First-principles data

Calculations on the SnS monolayer (SnS structure type) (non-polar counterpart constrained to the polar unit cell, with -2% strain applied biaxially) with DFT (PBEsol) (remark: not checked against measurements; it has no polar well) yield a ΔE vs. the polar structure of 0.00 meV per 4-atom cell.

With r2SCAN+rVV10, we obtain for 1L-GeSe in the SnS-type phase (at +4% strain along the armchair axis with the other axis held, in a form with no polar shift, on the polar form's lattice) (remark: not checked against measurements) a ΔE vs. the polar structure of 779.17 meV per 4-atom cell.

With DFT-LDA, we obtain for 1L-SnSe in the SnS-type phase (at -2% strain along the armchair axis with the other axis held, in a form with no polar shift, on the polar form's lattice) (remark: not checked against measurements; it has no polar well) a ΔE vs. the polar structure of 0.00 meV per 4-atom cell.

Calculations on 1L-SnTe in the SnS-type phase (non-polar counterpart constrained to the polar unit cell, with -2% strain applied biaxially) with HSE06 on r2SCAN+rVV10 geometries (remark: not checked against measurements) yield a ΔE vs. the polar structure of 2.92 meV per 4-atom cell.

Calculations on 1L-GeS in the SnS-type phase (at +4% strain along the armchair axis with the other axis held, in a form with the cell's two metals shifted opposite ways, on the polar form's lattice) with DFT-LDA (remark: not checked against measurements) yield a ΔE vs. the polar structure of 138.43 meV per 4-atom cell.